{"formula": "N_3≡Ge configuration, Ge substituting for the dangling-bond Ga, near the interface of SiO2 on the polar Al0.25Ga0.75N faces", "case": "in the Al0.25Ga0.75N layer, 0.6 Å from its metal-polar (0001) boundary with SiO2 (interface 1)", "xc": "TASK", "remark": "one site in one model; a metastable level in HSE06; includes a wider rearrangement of the stack; the carrier is trapped on other atoms nearby; the same calculation in HSE06 missed its lab check", "transition level above valence band of Al0.25Ga0.75N (0/-1) [eV]": 3.48}